{"formula": "clean TiN(100) surface", "case": "ordered monolayer of the phosphonic acid C7H9O3P (R-PO(OH)2 → RPO3H* + ½ H2, R = benzyl), 4.48 molecules/nm², 2 per cell", "xc": "rev-vdW-DF2", "remark": "this kind of calculation missed its lab check; such tilts were far too large", "mean tilt of the tails from the surface normal [degrees]": 36}
{"formula": "non-crystalline In–Ga–Zn oxide with [In]:[Ga]:[Zn] = 1:1:2", "case": "Zn atom (bonded to 4 O; 3.95 Å from the defect) at interstitial H (charge +1; as a hydroxyl; nearest metals Ga at 2.4 Å, Zn at 2.5 Å, Ga at 2.7 Å, Zn at 2.8 Å and In at 2.9 Å)", "xc": "DFT-r2SCAN", "remark": "such values missed their lab check; a learned potential made the glass", "quadrupole coupling C_Q of ⁶⁷Zn [MHz]": 24.4, "field-gradient asymmetry η": 0.50}
{"formula": "elementary step NH3* ⟶ NH2* + H* on an Ir(211) surface precovered with hexafluoroacetylacetonate at 1.6 nm⁻²", "case": "1.82 nm² cell, hfac: hexafluoroacetylacetonate", "xc": "optB88-vdW//rev-vdW-DF2", "remark": "the same calculation in rev-vdW-DF2 missed its lab check on clean surfaces' barriers; the clean surface's cell may differ in width", "energy of the transition state less that on the clean surface, both relative to the gas [eV]": -0.14}
{"formula": "C", "sg": "Fd-3m", "case": "interstitial Na, charge -1, no free-carrier scattering", "xc": "PBEsol (partly with r2SCAN force constants) + T-matrix and Boltzmann transport", "remark": "the same calculation in r2SCAN missed its lab check on dopants that give free carriers; rough, as it's largely extrapolated to long waves; from a small supercell, whose images affect the defect strongly", "lattice thermal conductivity at 300 K (1e21 defects/cm³) [W/(m K)]": 166}
{"formula": "monoclinic HfO2", "sg": "P21/c", "case": "Zr on Hf's site next to a vacancy of O, charge -1, spin 1/2, on the O site with 4 Hf at a mean 2.20 Å, about C1 symmetry", "xc": "PBEsol on HSE06 geometries", "net spin on all the Hf atoms [electrons]": 0.37, "net spin on all the O atoms [electrons]": 0.29, "net spin on all the Zr atoms [electrons]": 0.34}
{"formula": "rhombohedral BaTiO3", "case": "Ta_i center, under the most favourable growth conditions for the dopant, Δμ_Ta = 0 eV relative to the elemental phase", "xc": "r2SCAN with HSE06 band edges", "remark": "a lower state may be missing; an unsure finite-size correction; the guest may have taken a host atom's site; not checked against measurements", "formation energy with Fermi level at valence band top (charge +5) [eV]": -10.18}
{"formula": "gaseous Si(vinyl)Cl3", "case": "name: trichloro(vinyl)silane", "xc": "binary-encounter-Bethe (BEB) theory on G0W0 levels//ωB97X-D3(BJ)", "remark": "this method missed its lab check", "peak total electron-impact ionization cross section [Å²]": 17.7}
{"formula": "initial complex formed between Ga(C2H5)3 and CH3SH in the gas phase before protolytic cleavage to Ga(C2H5)2(CH3S) and C2H6", "case": "2S+1 = 1", "xc": "r2SCAN-D4//ωB97X-D3(BJ)", "remark": "not checked against measurements", "enthalpy at 298 K relative to the separated reactants [kJ/mol]": -49.1}
{"formula": "non-crystalline In–Ga–Zn oxide with [In]:[Ga]:[Zn] = 2:3:1", "case": "O vacancy holding one H (charge 0; as H on metal; the missing O was bonded to 1 In, 2 Ga and 1 Zn; nearest metals Ga at 1.9 Å, Zn at 2.1 Å, Ga at 2.5 Å, In at 2.7 Å and Ga at 3.3 Å)", "xc": "DFT-HSE06", "remark": "not checked against measurements; a learned potential made the glass; it may ionize in a larger cell", "energy relative to the mean of the two neighbouring charge states (positive if this form is never stable) [eV]": 0.63}
{"formula": "SiHI2 adsorbed on Si-terminated MnP-type RhSi(011) (axes b < a < c) precovered with 4.4 PF3 per nm²", "case": "1.58 nm² surface supercell", "xc": "r2SCAN+rVV10//rev-vdW-DF2", "remark": "the same calculation in rev-vdW-DF2 missed its lab check on clean surfaces; an adsorbed state may be short-lived", "change in adsorption energy from the clean surface (positive if weaker) [eV]": 1.59}
{"formula": "beta-Si3N4", "sg": "P63/m", "case": "Al on Si's site, neutral, 1 unpaired electron, 1e20 defects/cm³", "xc": "HSE06 (partly with r2SCAN force constants) + T-matrix and Boltzmann transport", "remark": "the same calculation in r2SCAN missed its lab check; leaves out scattering by the defect's spin or reorientation; this method makes the pure crystal's conductivity far too high", "mean phonon-defect scattering rate from the mass change alone (2 THz) [ns⁻¹]": 0.00020, "mean phonon-defect scattering rate from the mass change alone (3 THz) [ns⁻¹]": 0.0014, "mean phonon-defect scattering rate from the mass change alone (4 THz) [ns⁻¹]": 0.0034, "mean phonon-defect scattering rate from the mass change alone (6 THz) [ns⁻¹]": 0.023, "mean phonon-defect scattering rate from the mass change alone (8 THz) [ns⁻¹]": 0.086, "mean phonon-defect scattering rate from the mass change alone (12 THz) [ns⁻¹]": 0.12}
{"formula": "the reaction HI* → H* + I* on Ru(0001) precovered with 1.9 (Cp) per nm²", "case": "1.59 nm² cell", "xc": "rev-vdW-DF2", "remark": "this method missed its lab check on clean surfaces' barriers; any barrier to entering the layer is left out", "energy of the transition state relative to the gas-phase reactant [eV]": -0.51}
{"formula": "O vacancy with added F near the interface of nitrided SiO2 on the polar faces of 4H-SiC", "case": "0.9 Å from interface 1 on the nitrided amorphous SiO2 side, Si face (0001) of 4H-SiC", "xc": "DFT-r2SCAN", "remark": "one site in one model; the same calculation in HSE06 missed its lab check", "transition level above valence band of 4H-SiC (+1/0) [eV]": 1.81, "transition level above valence band of 4H-SiC (0/-1) [eV]": 2.40}
{"formula": "gas-phase silylation Rh(Me-amd)(CO)2 + SiH4 → Rh(SiH3)(CO)2 + HMe-amd", "case": "HMe-amd: N,N'-dimethylacetamidine, Me-amd: N,N'-dimethylacetamidinate", "xc": "ωB97X-D3(BJ)", "Rh-Si distance (new bond in the first product) [Å]": 2.29, "Rh-Si Mayer bond order (new bond in the first product)": 1.06, "Hirshfeld charge on the Rh in the first product [e]": 0.07, "H-N distance (new bond in the second product) [Å]": 1.00, "H-N Mayer bond order (new bond in the second product)": 0.97}
{"formula": "amorphous gallium zinc oxide with an atomic Ga:Zn ratio of 1:5", "case": "O atom (bonded to 1 Ga and 3 Zn at 1.92 to 2.13 Å), melt-quench model no. 5, without defects", "xc": "LAK on r2SCAN geometries", "remark": "such values missed their lab check; a learned potential made the glass; the sign means little, as η is near 1", "quadrupole coupling C_Q of ¹⁷O [MHz]": -3.77}
{"formula": "VN", "sg": "P-6m2", "case": "Ge migration by the vacancy mechanism, on N's site, paired with a vacancy of N", "xc": "optB86b-vdW on r2SCAN geometries", "remark": "not checked against measurements; a structure wasn't relaxed in its final electronic state; activation energies built on it missed their lab check", "migration barrier (within the (001) plane) [eV]": 3.57, "upper bound on the migration barrier (in all three dimensions) [eV]": 4.61, "top of the highest hop in which the guest moves (above the lowest guest-vacancy pair) [eV]": 2.30}
{"formula": "HF-treated Si(110) (starting termination of one H per top Si, uptake of 2.4 HF per nm²)", "case": "recoil ejection of SiF3 from the surface, SiF3 with 1 Si-Si bond to the surface given a translational kick straight out along the normal, its Si starting 0.95 Å under the highest atom, in a 1.25 nm² cell at 0 K", "xc": "DFT-r2SCAN", "remark": "this method missed its lab check on differences between elements' cohesive energies", "frozen-atom removal energy (to take neutral SiF3 far away with every atom frozen) [eV]": 3.10}
{"formula": "amorphous In-Zn oxide (In:Zn = 1:3)", "case": "O atom (bonded to 1 In and 3 Zn at 1.97 to 2.13 Å), defect-free, quenched sample 6", "xc": "LAK on r2SCAN geometries", "remark": "such values missed their lab check; a learned potential made the glass", "quadrupole coupling C_Q of ¹⁷O [MHz]": 1.98}
{"formula": "the gas-phase ligand exchange MoBr4 + Al(CH3)3 → Mo(CH3)Br3 + Al(CH3)2Br", "xc": "PBE0-D3(BJ)//ωB97X-D3(BJ)", "remark": "not checked against measurements", "reaction enthalpy at 298 K [kJ/mol]": -49.1}
{"formula": "reaction Cu(iPr-amd)* → Cu* + iPr-amd* on Al/Cu-terminated η2-CuAl(001) (axes b < c < a)", "case": "iPr-amd: N,N'-diisopropylacetamidinate", "xc": "rev-vdW-DF2", "remark": "this method puts whole depositions too far uphill", "reaction energy (each species adsorbed separately) [eV]": -0.21}
{"formula": "β-Ga2O3", "sg": "C2/m", "case": "S on O's site next to a vacancy of Ga, on the Ga site with 4 O neighbours at a mean 1.84 Å and the O site with 4 Ga neighbours at a mean 2.01 Å, net spin 1 μB at charge +2 and 0 μB at charge +1, in a metastable form at charge +2 and +1", "xc": "DD-r2SCAN", "remark": "it has rearranged away from the named sites; one charge is never the lowest (negative U); the same atoms are lower as another defect; such barriers missed their lab check, and real ones can be far lower", "classical capture barrier from the configuration-coordinate curves (electron capture at charge +2) [eV]": 0.51, "Marcus capture barrier (electron capture at charge +2) [eV]": 0.59}
{"formula": "wurtzite ZnO", "sg": "P63mc", "case": "Pd on Zn's site, charge +1, 3 unpaired electrons", "xc": "HSE06 (partly with r2SCAN force constants) + T-matrix", "remark": "not checked against measurements; the defect's scattering is probably a little low; a charged defect's resonance can depend on the cell's size; leaves out scattering by the defect's spin or reorientation", "lowest resonant phonon-scattering frequency (sharp or broad, from the scattering phase shifts) [THz]": 2.4}
{"formula": "amorphous indium gallium oxide with an atomic In:Ga ratio of 2:1", "case": "Ga atom (bonded to 4 O; 2.83 Å from the defect) at interstitial H (charge -1; as a hydroxyl; nearest metals Ga at 2.4 Å, In at 2.7 Å, In at 2.8 Å, Ga at 2.8 Å and In at 3.0 Å)", "xc": "DFT-r2SCAN", "remark": "not checked against measurements; a learned potential made the glass; it may ionize in a larger cell; metals trap two of the electrons, and in HSE06 such forms are almost never as stable as charge +1; without the cell's charged background, about 0.2 eV higher per unit of positive charge; with the core hole its sign may differ", "initial-state Ga 1s binding-energy shift (relative to its element's mean in the defect-free film) [eV]": 0.17, "initial-state Ga 1s binding-energy shift (relative to the same atom without the defect) [eV]": 0.12}
{"formula": "Si–H oxidation in SiH(SiH3)F–H (Si model cluster) by HO2⁻(aq)", "case": "3 extra explicit H2O, [etchant] = 1 M, multistep oxidation pathway", "xc": "DLPNO-CCSD(T)/CBS//B3LYP-D4 plus ωB97M-V/SMD solvation", "remark": "this method missed its lab check; no saddle was found, so a constrained structure stands in for it", "Gibbs energy of the first transition state relative to the separated reactants (Si-O forms, 25 °C) [kJ/mol]": 24.3}
{"formula": "zinc-blende GaP", "sg": "F-43m", "case": "Si on Ga's site next to a vacancy of Ga, charge -1, spin 1/2, about C1 symmetry, nucleus: P with 4 Ga at 2.36 to 2.38 Å, 3.84 Å from the atom with the most spin, the higher in isotropic coupling's size of 2 such", "xc": "r2SCAN on HSE06 geometries", "net spin on the atom (in its Voronoi cell) [electrons]": 0.039}
{"formula": "non-crystalline In–Ga–Zn oxide with [In]:[Ga]:[Zn] = 3:2:1", "case": "Ga atom (bonded to 4 O; to 5 O without the defect; 3.92 Å from the defect) at an O vacancy with one H 6.8 Å away (charge +1; as H on metal; the missing O was bonded to 2 In, 1 Ga and 1 Zn; the metals nearest to the vacant site are Zn at 1.9 Å, In at 1.9 Å, Ga at 2.3 Å, In at 2.5 Å and In at 3.4 Å)", "xc": "LAK on r2SCAN geometries", "remark": "such values missed their lab check; a learned potential made the glass; includes a lasting rearrangement of the glass", "quadrupole coupling C_Q of ⁷¹Ga [MHz]": -10.6}
{"formula": "baddeleyite (ZrO2)", "case": "Cl_O–F_O complex, charge +1, spin 1/2, on the O site with 3 Zr at a mean 2.09 Å and the O site with 3 Zr at a mean 2.09 Å, about C1 symmetry, nucleus: O with 4 Zr at 2.14 to 2.27 Å, 2.17 Å from the atom with the most spin", "xc": "DFT-HSE06", "isotropic ¹⁷O hyperfine coupling a [MHz]": 2.69, "axial ¹⁷O hyperfine coupling b (A∥ = a + 2b) [MHz]": -3.23, "quadrupole coupling eQVzz/h of ¹⁷O [MHz]": -0.80, "field-gradient asymmetry η": 0.70, "net spin on the atom (in its Voronoi cell) [electrons]": 0.036, "net p spin on the atom (in its PAW sphere) [electrons]": 0.004}
{"formula": "amorphous In-Ga-Zn oxide (In:Ga:Zn = 3:1:1)", "case": "O atom (bonded to 1 In and 3 Zn; 3.60 Å from the defect) at an O vacancy with one H 4.0 Å away (charge -1; as H on metal; the missing O was bonded to 2 In and 2 Zn; the metals nearest to the vacant site are Ga at 1.6 Å, In at 1.6 Å, Zn at 2.1 Å, Ga at 3.2 Å and Zn at 3.4 Å)", "xc": "HSE06 on r2SCAN geometries", "remark": "such values missed their lab check; a learned potential made the glass; it may ionize in a larger cell; metals trap two of the electrons, and in HSE06 such forms are almost never as stable as charge +1; the sign means little, as η is near 1", "quadrupole coupling C_Q of ¹⁷O [MHz]": -0.92}
{"formula": "otherwise hydrogen-covered germanium (001)-(2×1) surface", "case": "reaction F* + H* → HF(g) (recombinative desorption) at neighbouring atoms of two dimers in one row (Ge-F and Ge-H), surface cell area 2.56 nm²", "xc": "transition-state theory on RPBE//r2SCAN+rVV10", "remark": "r2SCAN+rVV10 missed its lab check on barriers", "log10 of the rate constant of crossing the barrier in s⁻¹ (300 °C)": -1.0, "log10 of the rate constant of crossing the barrier in s⁻¹ (400 °C)": 1.1, "log10 of the rate constant of crossing the barrier in s⁻¹ (500 °C)": 2.7}
{"formula": "reaction 1/2 [Cu(Me-amd)]2(g) + [Al(CH3)2Cl]2(g) → Cu(s) + Al(Me-amd)Cl2(g) + Al(CH3)3(g) + CH3(g)", "case": "Me-amd: N,N'-dimethylacetamidinate", "xc": "optB88-vdW//rev-vdW-DF2", "remark": "this method missed its lab check, putting depositions too far uphill", "electronic reaction energy [eV]": 1.18, "reaction free energy with each gas at 1 bar (200 °C) [eV]": -0.23, "reaction free energy with each gas at 1 bar (300 °C) [eV]": -0.49, "reaction free energy with each gas at 1 bar (400 °C) [eV]": -0.75}
{"formula": "OH-terminated MgO(111) (initial bridging hydroxyl density 13.1 nm⁻²) with 1.1 OH/nm² exchanged for Br", "case": "surface unit cell of 0.92 nm²", "xc": "r2SCAN+rVV10", "number of broken back bonds in the cell": 0}
{"formula": "W", "sg": "Pm-3n, #223", "case": "C–vacancy complex, the lowest of the inequivalent W sites, C next to 6 W, including the vacancy's formation, C taken from diamond", "xc": "r2SCAN+rVV10 on rescaled r2SCAN geometries", "remark": "not checked against measurements", "solution energy (without zero-point energy) [eV]": 3.96}